* HfZr4C5 (space group I4/mmm), (101) surface, ending in half a plane of C over Zr, C, Zr, C and Hf: r2SCAN outer atoms move out from slab middle (C) -0.22 Å
* Sr2MnTiO6 (space group No. 225), (110) facet, outermost layer half a layer of O, subsurface Sr2MnTiO2: r²SCAN+U outer atoms move out from slab middle (O) -0.27 Å
* WMn2B4 (space group Immm), (001) surface, ending in Mn over B: r2SCAN outer atoms move out from slab middle (Mn) 0.06 Å
* LaIrSi-type BaPtAs, (210) facet, outermost layer Pt, subsurface Pt and BaAs: r²SCAN+rVV10 outer atoms move out from slab middle (Pt) -0.81 Å
* rock-salt TaC, (111) facet, outermost layer half a layer of Ta, subsurface C: r2SCAN outer atoms move out from slab middle (Ta) -0.28 Å
* Sr3Ga4 (space group No. 71), (001) facet, outermost layer Sr, subsurface Ga: r2SCAN outer atoms move out from slab middle (Sr) 0.04 Å
* CaFe2Si2 (space group No. 139), (103) facet, outermost layer Fe, subsurface Si: r2SCAN outer atoms move out from slab middle (Fe) -0.25 Å
* BaFeN2 (space group No. 64), (130) facet, outermost layer Ba, subsurface N, Fe, N and Ba: r2SCAN (remark: The ionisation energy lies outside the usual range, so it may be wrong) outer atoms move out from slab middle (Ba) -0.16 Å
* SrCa2Ag2Al7 (space group No. 166), (0001) facet, outermost layer half a layer of Al, subsurface Ca: r2SCAN outer atoms move out from slab middle (Al) -0.16 Å
* RbTbS2 (space group No. 166), (10-11) facet, outermost layer half a layer of Rb, subsurface S: r²SCAN+rVV10 outer atoms move out from slab middle (Rb) 0.23 Å
* BaRuZn2Ga (space group No. 123), (001) facet, outermost layer half a layer of BaGa, subsurface RuZn2: r2SCAN outer atoms move out from slab middle (Ba) -0.43 Å, outer atoms move out from slab middle (Ga) -0.09 Å
* Ca4Nb2O9 (space group No. 14), (10-3) facet, outermost layer O, subsurface CaNb2O4: r2SCAN outer atoms move out from slab middle (O) 0.18 Å
* Y2MgMnO6 (space group No. 12), (31-1) facet, outermost layer 2 O, subsurface O: r²SCAN+U outer atoms move out from slab middle (O) -0.13 Å
* La2PS (space group No. 123), (100) facet, outermost layer half a layer of LaP, subsurface LaS: r²SCAN+rVV10 outer atoms move out from slab middle (La) -0.24 Å, outer atoms move out from slab middle (P) -0.07 Å
* MgCo2S4 (space group No. 227), (111) facet, outermost layer half a layer of Co, subsurface Mg: r2SCAN outer atoms move out from slab middle (Co) -0.41 Å
* ThSi (space group No. 62), (001) facet, outermost layer ThSi, subsurface ThSi: r2SCAN outer atoms move out from slab middle (Si) -0.19 Å, outer atoms move out from slab middle (Th) -0.12 Å
* SrAlO(BO3) (space group No. 56), (010) facet, outermost layer O, subsurface Sr, O and B: r2SCAN outer atoms move out from slab middle (O) -0.09 Å
* ReOF4 (space group No. 15), (100) facet, outermost layer half a layer of F, subsurface F, 2 F, Re, OF, Re and OF: r²SCAN+rVV10 outer atoms move out from slab middle (F) -0.03 Å
* SrPd2Cu3 (space group No. 191), (10-11) facet, outermost layer half a layer of Cu, subsurface Pd: r2SCAN outer atoms move out from slab middle (Cu) -0.20 Å
* Na2Mg2NiH6 (space group No. 62), (101) facet, outermost layer Na, subsurface NaH2: r2SCAN outer atoms move out from slab middle (Na) -0.11 Å
* Ba2ZnS3 (space group No. 62), (001) facet, outermost layer Ba, subsurface S: r²SCAN+rVV10 outer atoms move out from slab middle (Ba) -0.41 Å
* Mg4Ag2In5 (space group No. 10), (10-1) facet, outermost layer In, subsurface Mg: r2SCAN outer atoms move out from slab middle (In) 0.09 Å
* La5Au2 (space group No. 15), (001) facet, outermost layer La, subsurface Au: r2SCAN outer atoms move out from slab middle (La) -0.35 Å
* zinc-blende CoN, (110) facet, outermost layer half a layer of CoN, subsurface CoN: r2SCAN outer atoms move out from slab middle (Co) -0.26 Å, outer atoms move out from slab middle (N) -0.05 Å
* NiAs-type IrSn, (10-10) facet, outermost layer Sn, subsurface 2 Ir: r2SCAN outer atoms move out from slab middle (Sn) -0.30 Å
* MoN (space group Pnma), (101) surface, ending in N over 2 Mo: r2SCAN outer atoms move out from slab middle (N) 0.05 Å
* BaIrF6 (space group R-3), (11-20) surface, ending in F over F, F and BaIr: r2SCAN outer atoms move out from slab middle (F) 0.00 Å
* Sr3Mn2WO9 (space group No. 164), (10-10) facet, outermost layer half a layer of O, subsurface SrMnO, 2 O and SrWO: r2SCAN outer atoms move out from slab middle (O) -0.21 Å
* Ag2Au3Ga2 (space group C2/m), (101) surface, ending in Ga over AgAu: r2SCAN outer atoms move out from slab middle (Ga) 0.00 Å
* ordered Hf0.8Ti0.2N (space group No. 87), (100) facet, outermost layer HfN, subsurface HfN and TiN: r2SCAN outer atoms move out from slab middle (N) 0.00 Å, outer atoms move out from slab middle (Hf) -0.12 Å
* ordered Hg0.25Zn0.75Te (space group No. 31), (010) facet, outermost layer HgZnTe, subsurface Te: r²SCAN+rVV10 outer atoms move out from slab middle (Zn) -0.67 Å, outer atoms move out from slab middle (Hg) -0.61 Å, outer atoms move out from slab middle (Te) 0.20 Å
* Sc8CoCu2 (space group No. 12), (001) facet, outermost layer Sc, subsurface Sc and Cu: r2SCAN outer atoms move out from slab middle (Sc) -0.19 Å